Simulation summary

Q: What does HSE06@PBE give for monoclinic LiYO$_2$(010) surface (t$_{film}$ = 6.1 Å)?
A: The E$_{vac}$ − E$_{CBM}$ is 1.49 eV.

Task: estimate the RPBE result for tetragonal YSc$_2$InN$_4$(100) surface in #139 (t$_{film}$ = 9.3 Å).
Answer: E$_{vac}$ − E$_{CBM}$ 2.28 eV

Q: What does DFT-PBE give for trigonal ordered Ge$_{0.75}$Si$_{0.25}$(11$\bar{2}$0) surface in #156 (slab thickness 5.9 Å, H-passivated)?
A: The E$_{vac}$ − E$_{CBM}$ is 3.07 eV.

Experiment gives PbS (Fm-3m) an electron affinity of 4.6 eV (300 K).
Task: estimate the HSEsol result for the (001) surface of galena (lead(II) sulfide) (t$_{film}$ = 12.0 Å).
Answer: E$_{vac}$ − E$_{CBM}$ 3.11 eV